Computed values

formula  symmetry  case  method  result
Nb6 Ni1 V5  Immm  -  r2SCAN  Debye temperature from elastic constants 270.4 K
hafnium germanate (HfGeO<sub>4</sub>)  Cmmm  -3.6% (100) biaxial strain, out-of-plane dimension fixed  r2SCANh  onset of the high-absorption region (α ≥ 10/μm) 6.679 eV; reflectivity R(λ = 589 nm) 10.94 %; refractive index at 589 nm 1.988; k (589 nm) 0.000; refractive index at 193 nm 2.339; k (193 nm) 0.130
Cs2 F6 Fe1 Na1  Fm-3m  -  HSE06  incompressibility 37 GPa
sulfur dioxide (SO<sub>2</sub>)  Aea2  -0.8% uniaxial strain parallel to [100]  HSE06+D3  calculated E<sub>gap</sub> 4.55 eV